{"compound": "TiSiC2", "space_group": "P-4m2, no. 115", "method": "PET-OMAD-S (machine-learned potential)", "Voigt–Reuss–Hill shear modulus [GPa]": 58.25, "VRH Young's modulus [GPa]": 158.1, "C11 [GPa]": 346.8, "C12 [GPa]": 65.68, "C13 [GPa]": 136.1, "C33 [GPa]": 287.1}
{"compound": "Cu3Au-type Pd3Pb", "method": "LDA", "remark": "without LO-TO splitting", "highest phonon wavenumber at q = 0 (without LO–TO splitting) [cm-1]": 193}
{"compound": "Pt2Si3", "space_group": "P-3m1, no. 164", "method": "PBE", "DOS near E_F (about ±0.2 eV) [states/eV per atom]": 0.432}
{"compound": "NbAs", "space_group": "P63/mmc", "experiment": "NbAs (tetragonal, I41md): density = 7.93 g/cm³", "method": "PBEsol", "crystallographic density D_x [g/cm3]": 8.046, "mean distance to the closest neighbouring atom [Å]": 2.619, "a-axis lattice constant [Å]": 3.389, "length of lattice vector c [Å]": 6.966, "⟨d_NN⟩ (As site, 6-fold coordination) [Å]": 2.619}